r²SCAN+SOC gives Pt₅Pd(110) surface in #123 (7.8 Å film) a near-Fermi-level density of states (DOS, window half-width ≈ 0.2 eV) of 1.516 states/eV per atom.
MGGAC predicts that Ti₂VC₃ in #139 has a near-Fermi-level density of states (DOS, window half-width ≈ 0.2 eV) of 0.320 states/eV per atom.
r²SCAN+SOC gives TiTaAlN in P-6m2 a near-Fermi-level density of states (DOS, window half-width ≈ 0.2 eV) of 0.388 states/eV per atom.
DFT-LDA gives Ge₅Si₃C₂(010) surface in #44 (3.6 Å film) (remark: doubtful) a near-Fermi-level density of states (DOS, window half-width ≈ 0.2 eV) of 0.303 states/eV per atom.
r²SCAN+SOC gives the (110) surface of Zr2Pt3Si4 in Cmce (5.1 Å film) a near-Fermi-level density of states (DOS, window half-width ≈ 0.2 eV) of 0.384 states/eV per atom.
DFT-LDA gives FeNi₅(110) surface in #123 (3.5 Å film) a near-Fermi-level density of states (DOS, window half-width ≈ 0.2 eV) of 1.456 states/eV per atom, a spin polarization near E_F of -74.16 % and a max. atomic spin moment m_s of 3.016 μ_B.
DFT (PBEsol) gives a (112̄0) surface slab of In₂CoNiSb₂ (about 9 Å thick ({110} on the underlying cubic axes), with Cu for the outermost Co) a near-Fermi-level density of states (DOS, window half-width ≈ 0.2 eV) of 0.369 states/eV per atom.
r2SCAN meta-GGA gives the (10-10) surface of Mg3TiRh4 in R-3m (3.8 Å film) (remark: doubtful) a near-Fermi-level density of states (DOS, window half-width ≈ 0.2 eV) of 0.622 states/eV per atom.